HSE06 (partly with r2SCAN force constants) + T-matrix and Boltzmann transport run on cubic BAs in F-43m, Fe on B's site, charge +1, no free-carrier scattering, 1e20 defects/cm³ (remark: the same calculation in r2SCAN missed its lab check on dopants that give free carriers; from a small supercell, whose images affect the defect strongly) finished: lattice thermal conductivity at 300 K with a boundary scattering length of 20 nm = 18.9 W m-1 K-1, lattice thermal conductivity at 300 K with a boundary scattering length of 100 nm = 50.5 W m-1 K-1, lattice thermal conductivity at 300 K with a boundary scattering length of 1000 nm = 100 W m-1 K-1
vdW-DF2 run on EtCOOH adsorbed on bare Cu(111), coverage 1.14 per nm², intact (remark: the same calculation in r2SCAN+rVV10 missed its lab check) finished: adsorption energy, negative when adsorption is favourable = -0.38 eV